First-principles data

With PET-OMAD-S (machine-learned potential), we obtain for LiAl3In2S4Se4 (space group P-4) a volume of 23.8 Å³/atom.